Simulation summary

| Formula | Space group | Functional | Debye temperature from elastic constants [K] |
|---|---|---|---|
| Ga2AlAsS3 | Cm | PBEsol | 306.1 |
| HfVW2O10 | Cm | PET-OMat-S (machine-learned potential) | 439.7 |
| MnGa3 | Fmmm | PBEsol | 297.7 |
| PtAuAg2 | P-6m2 | PBEsol | 228.6 |